Computed values

Crystal	Symmetry	Case	Theory	Result
Sb₂AsS₂	C2/m	platinum replacing antimony (3-fold site), 1 out of 12	r2SCAN+D3(BJ)	a-axis length 10.61 Å; b 3.953 Å; c lattice constant 12.27 Å; average of the 3 shortest interatomic distances from the doping site 2.415 Å; lattice volume change on a per-atom basis -2.528 %
CuSbSe	Pnma	-	DFT-r2SCAN	a-axis length 12.35 Å; b 4.122 Å; c lattice constant 5.850 Å; ρ_calc 5.897 g/cc; average nearest-neighbor distance 2.462 Å; shortest interatomic contact 2.407 Å
ScAl₄N₅	I-4m2	-	DFT-HSE06	a-axis length 3.153 Å; c lattice constant 22.41 Å
GaPSe₄	P-42c	antimony replacing selenium, 1 out of 32	r2SCAN+D3(BJ)	a-axis length 6.129 Å; c lattice constant 8.899 Å; average of the 2 shortest interatomic distances from the doping site 2.609 Å; lattice volume change on a per-atom basis 1.041 %